First-principles data

crystal; space group; case; theory; electron work function [eV]; observed
orthorhombic Sr-Pd-Al compound Sr2Pd2Al; Fdd2; (100)-oriented surface, outermost layer a half layer of Al, subsurface Sr; r2SCAN meta-GGA; 2.85; -
triclinic ytterbium sulfide YbS2; P-1; (10-2)-oriented surface, outermost layer 7 S, subsurface S; r2SCAN meta-GGA; 5.75; -
cubic Ti-Ni-Cu-In compound TiNiCuIn; F-43m; (100)-oriented surface, outermost layer NiCu, subsurface TiIn; r2SCAN meta-GGA; 4.50; -
orthorhombic molybdenum iridium boride Mo2Ir3B5; Imm2; (010)-oriented surface, outermost layer a half layer of IrB, subsurface Ir; r2SCAN meta-GGA; 4.90; -
rhombohedral La-Y-Cu-Al compound LaY2Cu2Al7; R-3m; (10-11)-oriented surface, outermost layer Cu, subsurface 2 Al; r2SCAN meta-GGA; 4.34; -
TaW; Cm; (11-2) surface, ending in TaW over TaW; r2SCAN meta-GGA; 4.81; -
cubic Zr-Ru-Ir-Ga compound ZrRuIrGa; F-43m; (111)-oriented surface, outermost layer Ru, subsurface Ga; r2SCAN meta-GGA; 4.47; -
YPd2Sn; Fm-3m; (111) surface, ending in Pd over Sn; r2SCAN meta-GGA; 4.50; -
tetragonal Sr-Ag-Zn compound Sr2AgZn7; P-4m2; (100)-oriented surface, outermost layer SrAgZn3, subsurface SrZn4; r2SCAN meta-GGA; 3.51; -
cubic chromium silicide Cr3Si; Pm-3n; (111)-oriented surface, outermost layer 3 Cr, subsurface Si; r2SCAN meta-GGA; 4.04; Cr3Si (phase not stated): work function 3.23 eV (1400 K, thermionic emission)
YCo2Al10; Cmcm; (110) surface, ending in 2 Al over Al; r2SCAN meta-GGA; 4.28; -
orthorhombic La-Rh-Au compound La2RhAu; Amm2; (100)-oriented surface, outermost layer LaAu, subsurface LaRh; r2SCAN meta-GGA; 3.17; -